First-principles data

CaRh₂Ga₉ in P6/mmm by DFT-r2SCAN → ρλ figure of merit along the worst transport axis 30.8 ×10⁻¹⁶ Ω m²